| Crystal | Space group | Case | Theory | Remark | Result |
|---|---|---|---|---|---|
| YRu2Ga2C | P4/mmm | Fe substituting for Ru, 1 in 8 | r2SCAN+rVV10 | - | D(E) averaged from about 0.4 eV below to about 0.4 eV above E_F 0.433 states/eV per atom |
| Sn5Si3C4Ge4 | Cm | - | r2SCAN | - | calculated density 5.551 g/cm3; mean nearest-neighbor separation 2.127 angstrom; lattice parameter a 12.20 angstrom; b-axis lattice constant 7.588 angstrom; unit-cell parameter c 8.914 angstrom; lattice angle β of the conventional cell 132.5 ° |
| In3GaAs2SbP | C2 | - | MACE-MPA-0 (machine-learned potential) | - | Hill-averaged shear modulus G_H 23.10 GPa; Young's modulus (Voigt–Reuss–Hill average) 60.43 GPa; highest Γ-point phonon frequency of the simulation cell 310.6 cm-1; ΔH_mix relative to In3GaAs2Sb2 (Pmm2) and In3GaAs2P2 (Pmm2) 2.963 meV per atom; isotropic Poisson ratio (VRH) 0.308; empirically estimated Vickers hardness 3.488 GPa |
| CrFeAs | P-62m | - | PBEsol+DMFT | not the ground state | max. long-lived d moment (PM state) 2.311 μ_B; largest instantaneous d-shell moment m_inst 2.898 μ_B |
| Sc4TeSe | Cmcm | - | HSE06 | - | calculated band gap E_g 0.00 eV |
| tetragonal Ge1 O4 Ti1 (100) surface | I-4m2 | 9.3 Å thin film | HSE06 | - | electron affinity 3.84 eV |
| monoclinic Mg1 Pb2 Sn1 Te4 | P2/m | neutral Pb vacancy (site 2 of 2), 32 atoms/cell | TM | - | calculated largest spacing between adjacent energy levels near the Fermi level 0.418 eV; calculated highest occupied to lowest unoccupied eigenvalue gap 0.000 eV |
| orthorhombic Ge1 Nb2 Ni2 Si1 (010) surface | Pmc21 | 7.1 Å thin film | PET-OMat-S (machine-learned potential) | - | surface energy 2.12 J/m^2 |